DFT results

DFT (r2SCAN) run on rubidium yttrium scandium selenide Rb2YScSe4 (P2/m), uniaxial strain ε = +1.2% along [001] finished: computed band gap = 1.9 eV